compound, system, functional, remark, "binding energy of the occupied level numbered 13 from the HOMO, degenerate sets counted once [eV]", "binding energy of the occupied level numbered 14 from the HOMO, degenerate sets counted once [eV]", "binding energy of the occupied level numbered 15 from the HOMO, degenerate sets counted once [eV]", "binding energy of the occupied level numbered 16 from the HOMO, degenerate sets counted once [eV]", "binding energy of the occupied level numbered 17 from the HOMO, degenerate sets counted once [eV]", "binding energy of the occupied level numbered 18 from the HOMO, degenerate sets counted once [eV]"
gaseous SiCl2(OMe), name: dichloro(methoxo)silicon, G0W0@ωB97X-D3(BJ)//ωB97X-D3(BJ), not checked against measurements, 16.0, 16.4, 18.2, 23.3, 25.3, 25.9
gaseous ZrCl2(NMe2), name: dichloro(dimethylamido)zirconium, G0W0@ωB97X-D3(BJ)//ωB97X-D3(BJ), not checked against measurements, 16.4, 20.5, 23.5, 24.1, 27.8, 36.9
gaseous hmds, name: bis(trimethylsilyl)aminyl radical, G0W0@ωB97X-D3(BJ)//ωB97X-D3(BJ), not checked against measurements, 14.6, 15.0, 16.3, 16.5, 22.0, 22.3